Simulation summary

When Pt_Ag in Y4AgIn (P4/mmm) (1 in 4) is calculated with DFT (LDA), the density of states within about 0.4 eV of the Fermi energy is 1.217 states/eV per atom. We ran hybrid DFT (HSE06) on FeGa5 (I4/mcm) and found that its density of states within about 0.4 eV of the Fermi energy is 0.315 states/eV per atom, its spin polarization ratio near the Fermi energy is -35.86 % and its highest spin moment of any atom is 2.705 μB. When SrAg6Zn6 (C2/m) is calculated with SOGGA, the density of states within about 0.4 eV of the Fermi energy is 0.328 states/eV per atom. When neutral v_Sr (next to 1 Au, 8 Sn and 5 Sr) in Sr5Au2Sn5 (C2/m) (36-atom cell) is calculated with DFT (r2SCAN), the density of states within about 0.4 eV of the Fermi energy is 0.539 states/eV per atom.